Calculated properties

PET-OMAD-S (machine-learned potential) gives SrCaScAgTe4 in P2/m (remark: doubtful: the cell and its end members may not have kept one structure) a Ca2ScAgTe4–Sr2ScAgTe4 mixing energy (P2/m endmembers as reference) of -9.420 meV per atom.